{"formula": "Gd2S3-type Sc2O3", "sg": "Pnma", "xc": "r2SCAN meta-GGA", "energy per atom referenced to the Pbca structure [meV atom⁻¹]": 94.72}